First-principles data

Compound  Space group  Case  Method  Remark  Result
TiMoSi$_2$C$_4$  P3m1  -  LDA  doubtful: it includes the strain energy of another functional's geometry  formation energy 0.14 eV/atom
YAlO$_2$S  P4mm  (001) plane strained biaxially by -1.2%  SevenNet-l3i5 (machine-learned potential)  -  volume 14.5 Å³/atom
CaCuO$_2$  Cmmm  (010) plane strained biaxially by -3%  PBEsol  -  density of states within about 0.2 eV of the Fermi level 0.269 states/eV per atom; energy relative to the unstrained cell 18.82 meV/atom; mean in-plane stress, positive in tension -9.192 GPa
Ni2CoAl3  P4/mmm  -  r²SCAN  -  density 6.157 g/cm³; mean distance to the nearest neighbour 2.464 Å; lattice constant a 2.821 Å; lattice constant c 8.721 Å; mean distance from the Ni site to its 12 nearest neighbours 2.590 Å
Ca4BiSe2Cl  I4/mmm  -  r²SCAN  doubtful  electron effective mass 0.43 m_e
GaScB$_2$N$_4$  I-4m2  -  TPSS  -  volume 10.2 Å³/atom
Ga2TeSe4  I4/m  -  CAM-B3LYP  -  computed smallest direct gap 5.057 eV
Sc$_2$Te$_3$  Fddd  shear strain of +1.2% between the [100] and [001] directions  PET-OMAD-S (machine-learned potential)  -  energy relative to the unstrained cell 0.385 meV/atom; shear stress 0.365 GPa